Computed values

W_Se–V_Se complex with both defects in the same Se plane of free-standing monolayer 2H-WSe2 by rev-vdW-DF2 (remark: not checked against measurements) → E_bind (neutral pair from neutral constituents, positive = bound) 1.02 eV
free-standing monolayer h-BN hosting Sn at one B site beside one missing N atom by rev-vdW-DF2 (remark: depends on the cell's size; not checked against measurements) → E_bind (neutral pair from neutral constituents, positive = bound) 5.23 eV
O_Se–V_Se complex with both defects in the same Se plane of free-standing monolayer 2H-MoSe2 by rev-vdW-DF2 (remark: not checked against measurements) → E_bind (neutral pair from neutral constituents, positive = bound) 0.04 eV
Mo vacancy next to an sulfur vacancy in free-standing monolayer 2H-MoS2 by rev-vdW-DF2 (remark: not checked against measurements) → E_bind (neutral pair from neutral constituents, positive = bound) 2.01 eV
Ru2Si in Pnma, Si on Ru's site paired with one Ru vacancy by RPBE (remark: not checked against measurements) → E_bind (Ru vacancy and Si on Ru's site, positive = bound) 0.22 eV
pair of N-on-S defects facing each other across a suspended 2H-WS2 monolayer by HSE06 (remark: not checked against measurements) → E_bind (neutral pair from neutral constituents, positive = bound) 0.28 eV
NbSi2 in P6_222, Nb on Si's site paired with one Si vacancy by PBEsol (remark: not checked against measurements) → E_bind (Si vacancy and Nb on Si's site, positive = bound) 1.52 eV
AuAl2 in Fm-3m, Au on Al's site paired with one Al vacancy by RPBE (remark: not checked against measurements) → E_bind (Al vacancy and Au on Al's site, positive = bound) 0.04 eV
Pd on Pt's site beside a vacancy of Se in free-standing monolayer 1T-PtSe2 by HSE06 (remark: not checked against measurements) → E_bind (neutral pair from neutral constituents, positive = bound) 0.33 eV
CoSi in P213, Si on Co's site paired with one Co vacancy by PBEsol (remark: not checked against measurements) → E_bind (Co vacancy and Si on Co's site, positive = bound) 0.07 eV
vacancy of In beside a vacancy of Se in free-standing monolayer InSe by r²SCAN+rVV10 (remark: not checked against measurements) → E_bind (neutral pair from neutral constituents, positive = bound) 1.15 eV
a vacancy of Hf beside a vacancy of S in free-standing monolayer 1T-HfS2 by r²SCAN+rVV10 (remark: not checked against measurements) → E_bind (neutral pair from neutral constituents, positive = bound) 3.19 eV
Pd2Al3 in P-3m1, Pd-Al divacancy by PBEsol (remark: not checked against measurements) → E_bind (Al vacancy and Pd vacancy, positive = bound) 0.22 eV
Pt2Al3 in P-3m1, Al on Pt's site paired with one Pt vacancy by r2SCAN (remark: not checked against measurements) → E_bind (Pt vacancy and Al on Pt's site, positive = bound) 0.16 eV
ZrSi2 in Cmcm, Zr-Si divacancy by r2SCAN (remark: not checked against measurements) → E_bind (Si vacancy and Zr vacancy, positive = bound) -0.23 eV
CuAl2 in I4/mcm, Cu on Al's site paired with one Al vacancy by PBEsol (remark: not checked against measurements) → E_bind (Al vacancy and Cu on Al's site, positive = bound) 0.04 eV
ZrSi in Cmcm, Zr-Si divacancy by r2SCAN (remark: not checked against measurements) → E_bind (Si vacancy and Zr vacancy, positive = bound) 0.66 eV
VSi2 in P6_222, Si on V's site paired with one V vacancy by PBEsol (remark: not checked against measurements) → E_bind (V vacancy and Si on V's site, positive = bound) 0.32 eV
ScAl in Pm-3m, Sc on Al's site paired with one Al vacancy by r2SCAN (remark: not checked against measurements; uses lower magnetic states in which it wasn't relaxed) → E_bind (Al vacancy and Sc on Al's site, positive = bound) 0.00 eV
HfAl in Cmcm, Hf-Al divacancy by r2SCAN (remark: not checked against measurements) → E_bind (Al vacancy and Hf vacancy, positive = bound) 0.66 eV
PdSi in Pnma, Pd on Si's site paired with one Si vacancy by RPBE (remark: not checked against measurements) → E_bind (Si vacancy and Pd on Si's site, positive = bound) -0.15 eV
Al3Hf in I4/mmm, Hf on Al's site paired with one Al vacancy, D0_22 structure by RPBE (remark: not checked against measurements; its lowest form is Hf vacancy plus 2 × Hf on Al's site) → E_bind (Hf vacancy and 2 × Hf on Al's site, positive = bound) 1.46 eV
Al5W in P6_322, Al-W divacancy by RPBE (remark: not checked against measurements; uses lower magnetic states in which it wasn't relaxed) → E_bind (Al vacancy and W vacancy, positive = bound) 0.32 eV
Al3Zr in I4/mmm, Zr on Al's site paired with one Al vacancy, D0_23 structure by RPBE (remark: not checked against measurements) → E_bind (Al vacancy and Zr on Al's site, positive = bound) 0.12 eV